Simulation summary

Pb6Sn4SeS3Te6 (space group C2) by PBEsol -> formation energy per atom -0.4 eV atom⁻¹
ordered TiGe₀.₅Si₀.₅O₄ (space group #5) by PBEsol -> formation energy per atom -2.6 eV atom⁻¹
Ba2TiPbO6 (space group P4mm) by r2SCAN -> formation energy per atom -2.7 eV atom⁻¹
BiSbSeTe₂ (space group #12) by PET-MAD-S 1.6+D3(BJ) (machine-learned potential) -> formation energy per atom -0.3 eV atom⁻¹